- 2H-SiC in P6₃mc, #186, wurtzite-type initial configuration: DFT-PBE energy difference ΔE with respect to the P3m1 phase 2.72 meV atom⁻¹